| Compound | Symmetry | System | Theory | Remark | Result |
|---|---|---|---|---|---|
| V3S4 | P63/m | F substituting for S (6-fold site), 1 in 16 | r2SCAN | - | D(E) averaged from about 0.4 eV below to about 0.4 eV above E_F 0.513 states/eV per atom |
| β-As2Te3 | - | 2D sheet, 3-layer | MS2 | - | IP 4.76 eV |
| In4Ga2As3Sb3 | P3m1 | substitutional tin on the indium site (site 4 of 4), 1-in-12 replacement | HSE06 | - | theoretical E_LUMO − E_HOMO 0.000 eV |
| AgPd3Au2Sn8 | Pm | - | r2SCAN | - | D(E) averaged from about 0.4 eV below to about 0.4 eV above E_F 0.350 states/eV per atom; E_mix (ref. Pd2AuSn4 and Ag2AuSn4, both R-3m) 6.049 meV atom⁻¹ |
| InAl2B2As5 | R3m | (11-20) surface, 5.7 Å film | PBEsol | - | conduction band minimum below the vacuum level 4.29 eV |
| ordered Ga0.7Al0.3(110) slab | C2/m | 7.7 Å thick | r2SCAN | - | surface energy σ 0.54 J/m2 |
| LaLu3Cr4C2Si4 | Amm2 | - | r2SCAN | - | volume 16.1 Å^3/atom |
| ordered Cs0.5Rb0.5Na2As0.75P0.25 | Fmm2 | - | WC | doubtful: it includes the strain energy of another functional's geometry | formation energy -0.35 eV/atom |
| CaAl2O4 | P21/m | (010) surface, 9.4 Å film | HSE06 | - | conduction band minimum below the vacuum level 1.02 eV |
| NaSrCuF6 | P312 | - | PBEsol+DMFT | - | largest long-lived d-shell local moment in the paramagnetic state 1.793 Bohr magnetons; largest instantaneous d-shell moment m_inst 1.841 Bohr magnetons |
| delta-HfN | - | substitutional zirconium on the hafnium site, 1-in-27 replacement | r2SCAN | - | D(E) averaged from about 0.4 eV below to about 0.4 eV above E_F 0.280 states/eV per atom |
| Ba2SrCaTe4 | P2/m | Bi substituting for Te (next to 3 Ba, 2 Ca and 1 Sr), 1 in 16 | PBEsol | - | ΔE_sub 2.65 eV |